Simulation summary

ordered Mg0.75Cd0.25O [Pm-3m], -1% isotropic strain within the (111) plane by DFT-HSE06 -> computed lowest direct bandgap 4.578 eV
GdAgAl3 [I4mm] by DFT-PBEsol (remark: doubtful) -> near-Fermi-level density of states (DOS, window half-width ≈ 0.2 eV) 0.271 states/eV per atom, spin polarisation in the vicinity of the Fermi level -20.90 %
YC6 [Pm-3m], using the YB6 cell parameters by DFT-PBEsol -> near-Fermi-level density of states (DOS, window half-width ≈ 0.2 eV) 0.310 states/eV per atom
TiSiO4 [F-43m], on the lattice of SnSiO4 by B3LYP -> computed lowest direct bandgap 5.697 eV
Na2TaNbO6 [P4/mmm] by DFT-PBE (remark: doubtful) -> CBM effective mass 0.40 m_e
K2BaGeO4 [I-4], 12 GPa by DFT-PBEsol -> crystal density 4.710 g/cc, average nearest-neighbor distance 2.052 Å, distance from germanium to the closest atom in its first coordination shell 1.755 Å, maximum distance from Ge to its first-shell neighbors 1.755 Å, ΔV/V -22.20 %
TiBi2AlO6 [R-3] by DFT-r2SCAN -> near-Fermi-level density of states (DOS, window half-width ≈ 0.2 eV) 0.308 states/eV per atom
In3GaSe2S2 [P3m1], +1.5% isotropic strain within the (0001) plane by revPBE+D3(BJ) -> computed lowest direct bandgap 0.430 eV
ZrTiCl8 [P2], +1% biaxial strain in the (001) plane by PBE+D3(BJ) (remark: doubtful) -> hole effective mass m_h* harmonically averaged over directions 2.022 m_e
LaLuIn2O6 [R32] by DFT-PBEsol (remark: without LO-TO splitting) -> highest Γ-point phonon frequency 631 cm^-1
Al5P2As2Sb [I-4m2] by DFT-PBE (remark: doubtful) -> hole effective mass m_h* harmonically averaged over directions 0.400 m_e
Sc2In3AlN6 [Cm], -1.2% isotropic strain within the (001) plane by DFT-PBE -> atomic volume 11.7 Å³/atom